Simulation summary

formula  symmetry  theory  result
RaFeIO6  P312  r2SCAN meta-GGA  distance to the next valence band of its spin 0.08 eV
KCrP2SeS6  C2  r²SCAN+rVV10  distance to the next valence band of its spin 0.04 eV
RbZnMnCl5  C2/c  r²SCAN+U+rVV10  distance to the next valence band of its spin 0.00 eV
Li7IrO6  R3  r2SCAN meta-GGA  distance to the next valence band of its spin 0.26 eV
NiSe2O5  Pbcn  r²SCAN+U  distance to the next valence band of its spin 0.15 eV
K3Fe2Se4  Pnma  r²SCAN+rVV10  distance to the next valence band of its spin 0.00 eV
KNaWF6  P-31c  r²SCAN+U  distance to the next valence band of its spin 0.00 eV
Mn(BH4)2  I41/acd  r2SCAN meta-GGA  distance to the next valence band of its spin 0.00 eV
Tl2OsBr6  I4/mmm  r²SCAN+rVV10  distance to the next valence band of its spin 0.42 eV
ludwigite-type Ni5SnO4(BO3)2  Pnma  r²SCAN+U  distance to the next valence band of its spin 0.01 eV
LiY2IrO6  P21/c  r2SCAN meta-GGA  distance to the next valence band of its spin 0.00 eV
double perovskite Ba2ErRuO6  -  r2SCAN meta-GGA  distance to the next valence band of its spin 0.28 eV
Ca2MgReN4  Pmn21  r2SCAN meta-GGA  distance to the next valence band of its spin 0.00 eV
KCaUBr6  P-31c  r²SCAN+U  distance to the next valence band of its spin 0.00 eV; distance to the valence top of the other spin 2.47 eV
Cs2CdMnCl6  Fm-3m  r²SCAN+U+rVV10  distance to the next valence band of its spin 0.49 eV
Cs2NdGdS4  P-3m1  r²SCAN+rVV10  distance to the next valence band of its spin 0.00 eV
Li2Co(CO3)2  P21/c  r²SCAN+U  distance to the next valence band of its spin 0.10 eV
Ra2ZnPuO6  Fm-3m  r2SCAN meta-GGA  distance to the next valence band of its spin 0.86 eV
LiGd2RuO6  P21/c  r2SCAN meta-GGA  distance to the next valence band of its spin 0.00 eV
Rb4PaU3S12  Im-3m  r²SCAN+rVV10  distance to the next valence band of its spin 0.00 eV
Cs2MnGeCl6  Fm-3m  r²SCAN+U+rVV10  distance to the next valence band of its spin 0.39 eV
Cs3Mn4P12O36  Cm  r²SCAN+U  distance to the next valence band of its spin 0.03 eV; distance to the valence top of the other spin 0.14 eV
Na2Cu2PoO6  C2/m  r2SCAN meta-GGA  distance to the next valence band of its spin 0.02 eV
Li4Y3VO8  C2  r²SCAN+U  distance to the next valence band of its spin 0.02 eV